DFT results

Task: estimate the HSE06+D3(BJ) result for HfTe4Ti [#10].
Answer: calculated electronic band gap 0.0 eV

Task: estimate the BEEF-vdW result for Au3Ti2 [#129].
Answer: total magnetic moment per atom 0.1 μB per atom

Q: What does GGA-PBEsol give for MgO6SrWY [#8] (constrained to the CaMgYWO6 lattice)?
A: The lowest Γ-point phonon frequency excluding acoustic modes (imaginary reported as negative) is 108.5 cm^-1.

Q: What does HSE give for SeSnTe3Zr [#156]?
A: The calculated electronic band gap is 0.0 eV.

Q: What does GGA-PBEsol give for Ruddlesden-Popper Ba2SnO4 [I4/mmm] (+4.5% shear strain between [001] and [100])?
A: The strain energy is 4.374 meV atom⁻¹ and the shear component of the stress tensor is 1.923 GPa.

Q: What does r²SCAN give for CGaV2 [#160] (constrained to the Ta2GaC lattice)?
A: The calculated electronic band gap is 0.0 eV.

Q: What does GGA-PBEsol give for MoPt4V [#47]?
A: The bulk modulus is 292 GPa.

Task: estimate the HSE result for BaLaPt2Zn2 [#164].
Answer: GH 13.19 GPa, Young's modulus E in the Hill approximation 37.02 GPa, elastic constant C11 97.69 GPa, elastic constant C12 81.92 GPa, elastic constant C13 42.90 GPa and elastic constant C33 70.67 GPa

Task: estimate the GGA-PBEsol result for Al2C4Ti3V3 [#164].
Answer: density of electronic states g(E) within roughly 0.4 eV on either side of the Fermi level 0.411 states/eV per atom, GH 147.9 GPa, Young's modulus E in the Hill approximation 350.4 GPa, elastic constant C11 391.0 GPa, elastic constant C12 78.74 GPa and elastic constant C13 97.28 GPa

Q: What does r²SCAN give for AlGaN3Sc [#107] (ε_biax = +1.5% in the (110) plane)?
A: The mean atomic volume is 10 Å3/atom.

Task: estimate the GGA-PBEsol result for As2CaSb2Sr [#6] (constrained to the BaSrSb2As2 lattice).
Answer: average nearest-neighbour interatomic distance 2.919 angstrom and average distance from the Ca site to its 10 nearest neighbors 3.354 angstrom

Q: What does GGA-PBEsol give for In2LaPd [#225]?
A: The formation energy is -0.5 eV atom⁻¹.

Q: What does PET-OMat-S (machine-learned potential) give for CdHg2S3 [#44]?
A: The formation energy is -0.3 eV atom⁻¹.

Task: estimate the SG4 result for GaInO8Sb2 [#2].
Answer: mean atomic volume 12 Å3/atom

Task: estimate the PET-OMat-S (machine-learned potential) result for VInF3 [Pm-3m].
Answer: bulk modulus 64 GPa

Q: What does r²SCAN give for IrNiW2 [#25] (under uniaxial strain of -3% in the [100] direction)?
A: The d_max from W to its first coordination shell is 2.818 angstrom and the average lateral strain is 0.765 %.